DFT results

crystal & system & functional & remark & ΔE‡ relative to the separated reactants [eV] & activation barrier from the adsorbed state [eV] \\
\hline
clean copper (111) surface & reaction [C8H17S]* + Ru(tmm)(CO)3 → [C8H17S]Ru(tmm)(CO)2* + CO (Ru(tmm)(CO)3 = tricarbonyl(trimethylenemethane)ruthenium) at a full inhibitor layer of 1-octanethiol (bound by OctSH → C8H17S* + ½ H2; 6.1 per nm²), less one molecule per cell,, simulation cell cross-section 1.48 nm² & rev-vdW-DF2//r²SCAN+rVV10 & not checked against measurements; a structure isn't fully relaxed; from a constrained structure, not a true saddle; other bonds change too & 2.98 & 3.48 \\